Rb2ZnCdOSe2 [Cm] by SevenNet-l3i5 (machine-learned potential) => bulk modulus 22 GPa
Sc₂Te [I4/mmm] by BEEF-vdW => formation energy -0.73 eV/atom
PdSr₂TeO₆ [C2/m] by PET-OMAD-S (machine-learned potential) => volume 14.0 Å³/atom
ReTi₂Hf [Immm] by HSE06 => density of states within about 0.2 eV of the Fermi level 0.483 states/eV per atom, mean Fermi velocity 3.764 10⁵ m/s
osbornite (TiN), biaxially strained by -1% in the (111) plane by MEAM (force field) (remark: without LO-TO splitting) => highest zone-center phonon 557 cm-1
CoFeSb [P4/nmm] by PBEsol+SOC => density of states within about 0.2 eV of the Fermi level 1.112 states/eV per atom, largest spin moment on one atom 2.511 μB, largest orbital moment on one atom, in size 0.092 μB
CoSb2-type IrN₂, -0.75% [100] uniaxial strain by GAM (remark: doubtful: the gap is so narrow that the bands may be crossed or inverted) => calculated smallest direct gap 0.692 eV
SrGdO4 [Cm] by LDA+U => spin polarisation near the Fermi level 87.10 %, largest spin moment on one atom 6.853 μB
ZnCdMg₂Se₄ [Amm2] by r²SCAN+D3(BJ) => formation energy -1.10 eV/atom
TaP [I4₁md] by OFR2 => volume 15.6 Å³/atom
TiNi2Si2 [I4/mmm], at 10 GPa by PBEsol => lowest optical phonon at the zone centre (negative if imaginary) 187.2 cm⁻¹
Au₄MnZr [C2/m] by HSE06 (remark: without LO-TO splitting) => highest zone-center phonon 200 cm-1